DFT results

[r2SCAN] tetragonal (P42/nmc) ZrO2 with Gd on 6.25% of the cation sites and compensating vacancies on 1.56% of the O sites, clamped to the polar phase's (001) plane at 0% biaxial strain, in its own lowest orientation, one quasi-random Zr30Gd2O63 cell (remark: the same calculation in r2SCAN+rVV10 missed its lab check): energy relative to the polar Pca21 film = 11.6 meV per formula unit
[PBEsol] ZrO₂ (polar orthorhombic Pca2₁) doped with Al on 6.25% of the cation sublattice and charge-balanced by vacancies on 1.56% of O sites, polar-phase (001) in-plane lattice, ε∥ = 0%, this phase in its lowest-energy epitaxial orientation, single quasirandom Zr₃₀Al₂O₆₃ supercell (remark: not checked against measurements): energy relative to the polar Pca21 film = 0.0 meV per formula unit
[r2SCAN] P42/nmc tetragonal Hf₀.₅Zr₀.₅O₂, Sc on 6.25% of cation sites, compensating O vacancies on 1.56% of O sites, polar-phase (111) in-plane lattice, ε∥ = -2%, this phase in its lowest-energy epitaxial orientation, single quasirandom Hf₁₅Zr₁₅Sc₂O₆₃ supercell (remark: the same calculation in r2SCAN+rVV10 missed its lab check; the tetragonal cell is distorted, and is tetragonal only on average): energy relative to the polar Pca21 film = 13.0 meV per formula unit
[PBEsol] antipolar orthorhombic (Pbca) Hf0.5Zr0.5O2 with Ce on 6.25% of the cation sites, clamped to the polar phase's (001) plane at -3% biaxial strain, in its own lowest orientation, one quasi-random Hf15Zr15Ce2O64 cell (remark: not checked against measurements): energy relative to the polar Pca21 film = -80.3 meV per formula unit